According to r2SCAN, an In atom (neighbours O at 2.09, 2.12, 2.13, 2.16 and 2.26 Å; H at 2.34 Å; nearest metal Ga at 3.02 Å; 2.34 Å from the defect) at an O vacancy holding one H (charge 0; as H on metal; the missing O was bonded to 2 In, 1 Ga and 1 Zn; nearest metals Ga at 1.8 Å, In at 2.0 Å, In at 2.5 Å, Zn at 2.6 Å and In at 3.2 Å) in reduced-density amorphous InGaZnO4 (ρ = 5.53 g cm⁻³) (remark: not checked against measurements; a learned potential made the glass; this method's Ga and In couplings were 30 to 70% too small in two measured radicals; the isotropic part lacks core polarization; this form is never the stable one in HSE06) has an isotropic hyperfine constant A_iso of ¹¹⁵In of 78.5 MHz, a ¹¹⁵In hyperfine coupling tensor principal component (smallest in magnitude) of 73.8 MHz, a ¹¹⁵In HFCC (intermediate-magnitude principal component) of 74.0 MHz and a ¹¹⁵In hyperfine interaction along the principal axis of strongest coupling of 87.6 MHz.